First-principles data

binary-encounter-Bethe (BEB) theory on G0W0 levels//ωB97X-D3(BJ) gives gaseous GeH2Et (name: ethyldihydridogermanium) (remark: not checked against measurements) a total electron-impact ionization cross section at 70 eV of 10.8 Å², a total electron-impact ionization cross section at 100 eV of 10.2 Å², a total electron-impact ionization cross section at 200 eV of 7.67 Å², a total electron-impact ionization cross section at 500 eV of 4.33 Å² and a total electron-impact ionization cross section at 1000 eV of 2.58 Å².
RPBE on rescaled r2SCAN geometries predicts that B trapped at a vacancy in Au in Fm-3m (remark: not checked against measurements) has a base-10 logarithm of the number of vacancies per host atom needed to bind half of the boron atoms at 100 °C of -2.4, a base-10 logarithm of the number of vacancies per host atom needed to bind half of the boron atoms at 400 °C of -1.6 and a base-10 logarithm of the number of vacancies per host atom needed to bind half of the boron atoms at 800 °C of -1.3.
HSE06 ΔSCF on r2SCAN geometries gives F on O's site next to Si on Hf's site in HfSiO4 in I41/amd (charge -1, atom: Si with 3 O at 1.83 to 1.96 Å, part of the defect) (remark: such values missed their lab check; the frozen core may make Si's shifts 10 to 20% too large) a binding-energy shift of the Si 2p photoemission peak from its position in the defect-free material of -1.41 eV.
LAK on r2SCAN geometries gives an O atom (bonded to 1 Ga and 3 Zn; 3.06 Å from the defect) at interstitial H (charge -1; as H on metal; nearest metals Zn at 1.6 Å, Ga at 2.9 Å, Zn at 3.0 Å, Zn at 3.2 Å and Ga at 3.4 Å) in amorphous Ga-Zn-O with Ga:Zn = 1:2 (remark: such values missed their lab check; a learned potential made the glass; usually not the lowest form at this charge) a ¹⁷O NMR quadrupolar coupling parameter C_Q of 1.49 MHz.
LAK on r2SCAN geometries predicts that an O atom (bonded to 4 In; 2.75 Å from the defect) at an O vacancy holding one H (charge +1; as H on metal; the missing O was bonded to 3 In; nearest metals In at 2.1 Å, In at 2.2 Å, In at 2.3 Å, In at 3.1 Å and In at 3.2 Å) in non-crystalline In2O3 (remark: such values missed their lab check; a learned potential made the glass) has a ¹⁷O NMR quadrupolar coupling parameter C_Q of -2.02 MHz.
optB86b-vdW on r2SCAN geometries gives manganese impurity atoms dissolved in Ru1 Ti1 in Pm-3m, cubic (element-rich limits at μi = μi(pure element) or where a vacancy formation energy reaches zero, other compounds neglected) (remark: the same calculation in r2SCAN missed its lab check; may not be converged with the cell's size; this route is in doubt) an activation energy for Ti-vacancy-mediated diffusion at equilibrium under Ru-rich conditions, referenced to the most stable site of 4.72 eV and a Ti-rich equilibrium activation enthalpy of diffusion via V_Ti, with its most stable site as the zero of energy of 8.73 eV.
PBE0-D3(BJ) on r2SCAN+rVV10 geometries gives the reaction B-C + CH3OH → B-OCH3 + H-C of one molecule with one B-C bond in amorphous SiBCN with 8 at.% H (Si28B24N54C8H10 model) (at one 1.42 Å bond picked for a low product, with the attacked B bonded to 1 N and 1 C, and the leaving C to 1 B and 2 Si at angles of 117° and 125° to the bond) (remark: the same calculation in r2SCAN+rVV10 missed its lab check on reaction energies; the glass is a bond-switching model; this glass's gap and easiest reactions may be those of defects; the molecule splits at another bond first; the attacked bond doesn't fully break) a net reaction energy E_rxn (reference: molecule in vacuum and empty glass matrix, negative values favorable) of -2.25 eV.
G0W0@ωB97X-D3(BJ)//ωB97X-D3(BJ) gives gaseous MoF3Cl3 (name: trichlorotrifluoromolybdenum) (remark: not checked against measurements) an IE of occupied level 13, numbered from the top with degenerate levels merged of 17.6 eV, an IE of occupied level 14, numbered from the top with degenerate levels merged of 18.6 eV, an IE of occupied level 15, numbered from the top with degenerate levels merged of 25.6 eV, an IE of occupied level 16, numbered from the top with degenerate levels merged of 26.0 eV, an IE of occupied level 17, numbered from the top with degenerate levels merged of 36.4 eV and an IE of occupied level 18, numbered from the top with degenerate levels merged of 37.2 eV.
harmonic transition-state theory on rev-vdW-DF2 predicts that the Al(C2H5)3* + RuCl2(CO)3* → Al(C2H5)3Cl* + RuCl(CO)3* step on the (110) surface of RuAl with mixed Al/Ru termination (remark: this method missed its lab check on barriers; the barrier may be too low, as DFT didn't follow the whole path) has a common logarithm of the rate constant of the forward reaction in s⁻¹ per site, at 200 °C and unit coverages of 1.5, a common logarithm of the rate constant of the forward reaction in s⁻¹ per site, at 300 °C and unit coverages of 3.4 and a common logarithm of the rate constant of the forward reaction in s⁻¹ per site, at 400 °C and unit coverages of 4.8.
PBEsol predicts that the band of the bend of OH bonded to Si (4 modes per cell) at the reacting site after the step O-H* + MoO2Cl2 → O-MoO2Cl* + HCl on fully OH-passivated Si(111) (one group on each first-layer atom) (cell covering 1.2 square nanometres) (remark: not checked against measurements; an idealized termination; the product may have lower forms; rough, from few k-points) has an in-plane infrared intensity Ix + Iy per cell of 600 km/mol.
HISS predicts that a substitutional palladium impurity at the gallium site (Pd_{Ga}) in CuAu-I ordered In0.5Ga0.5As in P-4m2, tetragonal (total spin moment of 1 μB in the 0 charge state and 0 μB in the -1 charge state) (remark: from an extrapolated curve; such barriers missed their lab check, and real ones can be far lower) has a classical thermal barrier for hole capture from the 1D configuration-coordinate model, starting charge state -1 of 0.10 eV.
r2SCAN-D4/SMD//B3LYP-D4 gives wet NH2O⁻ etch of the Si-B bond of SiH2(OH)-BH3⁻ (boron-doped Si cluster) (3 more waters included explicitly, 1 mol dm⁻³ etchant, proceeds directly with no adduct) (remark: this method missed its lab check; continuum solvation is poor at so high a charge) a Gibbs free energy barrier at 25 °C (largest rise from the reactants or any preceding minimum) of 100.1 kJ mol⁻¹ and a log10 of the Eyring rate constant per bond (s⁻¹) at 25 °C and 1 M etchant of -4.7.